First-principles data

Task: estimate the r2SCAN result for H<sub>i</sub>–C<sub>O</sub> in monoclinic Ga<sub>2</sub>O<sub>3</sub> (most favourable atomic arrangement for each defect charge) (remark: not checked against measurements).
Answer: charge-state +3 relaxation volume, Fermi level pinned to the valence band edge 7.9 Å³, trace of the relaxation volume tensor for q = +3, E<sub>F</sub> at the CBM 29.5 Å³, ∂E^f/∂ε<sub>biax</sub>, (001) plane, tensile ε > 0, q = +3, E<sub>F</sub> = VBM 5 meV/% and formation energy change per unit tensile strain under [100] uniaxial stress, q = +3, E<sub>F</sub> at the valence band maximum 110 meV/%

Q: What does DD-r2SCAN give for B on Mg's site next to a vacancy of O in MgO [Fm-3m] (in its lowest form at each charge) (remark: not checked against measurements)?
A: The charge-state +2 relaxation volume, Fermi level pinned to the valence band edge is 5.3 Å³ and the trace of the relaxation volume tensor for q = +2, E<sub>F</sub> at the CBM is 26.0 Å³.

Task: estimate the r2SCAN result for Va<sub>Al</sub> in Al<sub>3</sub>Ti [I4/mmm] (2b sublattice of Al, Strukturbericht D0_22).
Answer: relaxation volume V<sub>rel</sub> calculated with a supercell of 256 lattice sites -1.9 Å³ and separation between the vacancy center and the closest titanium atom 2.72 Å

Task: estimate the PBEsol result for Al<sub>i</sub> in GaN (at the lowest point of the migration energy curve) (remark: a rival form or path lies close; not checked against measurements).
Answer: charge-state +1 relaxation volume, Fermi level pinned to the valence band edge 18.1 Å³ and trace of the relaxation volume tensor for q = +1, E<sub>F</sub> at the CBM 23.7 Å³